First-principles data

## R3m InGaZnO4 with Hf substituted for 4% of the In atoms (4.9×10²⁰ cm⁻³), crystal with Ga and Zn in separate layers, periodic array of neutral dopants, at the undoped r2SCAN lattice, site symmetry 3m, no spin-orbit coupling
TASK on r2SCAN geometries results
remark: not checked against measurements; another form is close in energy, and other methods may prefer it
number of free electrons per dopant: 1

## clean Al(100) surface after addition of 6.3 Cl/nm², recoil ejection of AlCl from the surface, kick along the outward normal to the group fragment of 1 Al and 1 Cl as a whole with ligands that it shared with its neighbours, which has 7 Al-Al and 1 Cl-Al bonds to the surface and whose Al lies 5.03 Å below the highest atom, 1.27 nm² cell at 0 K
RPBE on r2SCAN geometries results
remark: the same calculation in r2SCAN missed its lab check on differences between elements' cohesive energies
frozen-atom removal energy (to take neutral fragment of 1 Al and 1 Cl far away with every atom frozen): 3.12 eV

## non-crystalline Y2O3, one Ar atom, at one cell's lowest site, centred 1.41 Å from the nearest atom of the undisturbed glass, closest contact Ar to Y 2.78 Å
r2SCAN on r2SCAN+rVV10 geometries results
remark: not checked against measurements; a learned potential made the glass; bonds of the glass change
solution energy (from the free gas, negative if bound): 1.58 eV

## the aqueous cleavage of the Si-Si bond of Si(SiH3)(OH)2-SiH3 (a cluster model of silicon) by HF2⁻, 1 further explicit water, etchant at 1 mol/L, associative path
DLPNO-CCSD(T)/CBS//B3LYP-D4 plus ωB97M-V/SMD solvation results
remark: this method missed its lab check; the vibrations don't confirm a saddle; with so few waters the separated reactants lie too high, so the etchant seems too reactive
Gibbs energy of the first transition state relative to the separated reactants (Si-F forms, 25 °C): 47.5 kJ/mol